First-principles data

crystal & symmetry & system & theory & remark & result \\
\hline
gas-phase reaction MnCp(CO)2(py) → MnCp(CO)2 + pyridine & - & py: pyridine & a collision-limit estimate on CCSD(T)//PBE0-D3(BJ) & not checked against measurements; a ground state's spin is unsure & log10 of an upper bound on the high-pressure rate constant in s⁻¹ (200 °C) 2.7; log10 of an upper bound on the high-pressure rate constant in s⁻¹ (300 °C) 5.8; log10 of an upper bound on the high-pressure rate constant in s⁻¹ (400 °C) 8.0 \\
the aqueous cleavage of the Ge-Si bond of Ge(OSiH3)2(SiH3)-SiH3 (a cluster model of SiGe under its native oxide) by HF2⁻ & - & 3 further explicit waters, etchant at 1 mol/L, associative path & r2SCAN-D4/SMD//B3LYP-D4 & this method missed its lab check; no saddle was found, so a constrained structure stands in for it & Gibbs energy of the first transition state relative to the separated reactants (Ge-F forms, 25 °C) 39.5 kJ/mol; Gibbs energy of the second transition state relative to the separated reactants (Ge-Si breaks, 25 °C) 141.8 kJ/mol; Gibbs energy of the third transition state relative to the separated reactants (Ge-F forms and 2 H transfers, 25 °C) 137.7 kJ/mol \\
alpha-aluminum(III) oxide & R-3c & fluorine at the oxygen position, charge -1, F relaxed off the site, like an interstitial beside a vacancy, no free-carrier scattering, 1e20 defects/cm³, 300 K, relaxation-time approximation & r2SCAN + T-matrix and Boltzmann transport & this method missed its lab check on dopants that give free carriers; the defect's scattering is probably a little low & phonon frequency (below which 50% of the heat is carried) 5.0 THz; phonon mean free path (below which 50% of the heat is carried) 33 nm \\
B1 MgO with 2 substitutional Be on the Mg sublattice per 16-formula-unit supercell & - & one quasi-random cell, (001) film at -1% biaxial strain, space group P1, pseudocubic axes a ≤ b & DFT (LDA) & not checked against measurements & lattice constant a 4.094 Å; lattice constant b 4.102 Å; lattice constant c 4.161 Å; volume per formula unit 17.47 Å³; largest deviation of a cell angle from 90° 0.5 degrees \\
bare Ru(0001) versus hydroxylated monoclinic ZrO2(-111), with 4.5 bridging OH per nm² & - & initial uptake of bis(ethylcyclopentadienyl)ruthenium after the inhibitor trimethoxy(propyl)silane (100 Pa; a full layer wherever it stays), precursor at 10 Pa & transition-state theory on rev-vdW-DF2//r2SCAN+rVV10 (no better than guessing on published processes) & this method missed its lab check on sticking probabilities; first steps on ideal surfaces, not a film's selectivity; this approach missed its lab check on selectivity; uptake on Ru(0001) is rough; uptake on ZrO2 may be too low & log10 of the uptake rate on Ru(0001) over that on ZrO2 (150 °C) 38.9; log10 of the uptake rate on Ru(0001) over that on ZrO2 (250 °C) 31.5; log10 of the uptake rate on Ru(0001) over that on ZrO2 (350 °C) 26.5 \\
gaseous cod & - & 10 Pa in 100 Pa of N2, cod: 1,5-cyclooctadiene & unimolecular rate theory on CCSD(T)//PBE0-D3(BJ) & the same calculation in ωB97M-V missed its lab check on main-group rates; faster routes may be missing & log10 of the total one-step unimolecular decomposition rate in s⁻¹ (100 °C) -26.6; log10 of the total one-step unimolecular decomposition rate in s⁻¹ (200 °C) -18.2; log10 of the total one-step unimolecular decomposition rate in s⁻¹ (300 °C) -12.7; log10 of the total one-step unimolecular decomposition rate in s⁻¹ (400 °C) -8.9; temperature at which the total one-step unimolecular decomposition rate reaches 0.01 s⁻¹ 675 °C \\
Mn substituting for one Ir atom 0.7 Å beneath the stepped Ir(211) surface & - & - & rev-vdW-DF2 & - & height of Mn above the clean surface's top atoms -0.64 Å; displacement of Mn from the lattice site 0.08 Å; distance from Mn to the nearest Ir 2.59 Å; Bader charge of Mn 0.82 e; change in the slab's magnetic moment 3.4 μB; largest displacement of a host atom 0.06 Å \\
clean Co(0001) surface & - & surface Co atom (bonded to 9 Co, and to Mo of the adsorbate; 0.2 Å below the adsorbate-free surface's top heavy atom) beside the adsorbed product of the step MoCl4* → MoCl3* + Cl* (earlier: MoCl5 dissociates at its bond to Cl), coverage 1.19 per nm² & PBEsol ΔSCF on r2SCAN+rVV10 geometries & its lab check passed, but had no case like this; the product may have lower forms; about the mean of a spin-split line & core-level Co 2p3/2 binding-energy shift (relative to the substrate's own line) 0.29 eV \\